- Rb2SeCl6 in Fm-3m: GGA-PBEsol lowest optical phonon frequency at Γ (imaginary shown as negative) 38.00 cm⁻¹
- Mg2CaSb2 in No. 164, at a pressure of 2 GPa: GGA-PBEsol (remark: without LO-TO splitting) highest-frequency Γ mode without LO–TO splitting 254 cm⁻¹
- InSc2Mg in No. 63: PET-OMAD-S (machine-learned potential) K0 59 GPa
- Al4InAs3Sb2 in No. 44: GGA-PBEsol computed bandgap 0.8 eV
- Ga4Cu2Fe in No. 139, (100) biaxial strain, ε = -3%: r2SCAN meta-GGA (remark: without LO-TO splitting) highest-frequency Γ mode without LO–TO splitting 333 cm⁻¹
- Cu3TaS2Te2 in Cmm2, +3% uniaxial strain along [010], other dimensions held: r2SCAN meta-GGA computed direct band gap 1.943 eV
- SnBa2S3 in No. 15: PET-OMAD-S (machine-learned potential) E_f -1.5 eV/atom
- CsRbAl2S4 in C2, -1% uniaxial strain along [010]: r2SCAN meta-GGA (remark: without LO-TO splitting) highest-frequency Γ mode without LO–TO splitting 528 cm⁻¹